Simulation summary

amorphous InGaZnO4 generated with a cooling rate of 3 K/ps, O atom (bonded to 3 In and 1 Ga; 2.75 Å from the defect) at an O vacancy (charge +2; the missing O was bonded to 3 Ga; nearest metals Ga at 1.7 Å, Ga at 2.1 Å, Ga at 2.7 Å, Ga at 2.7 Å and In at 3.3 Å) / LAK on r2SCAN geometries (remark: such values missed their lab check; a learned potential made the glass; includes a lasting rearrangement of the glass) / quadrupole coupling C_Q of ¹⁷O: 2.76 MHz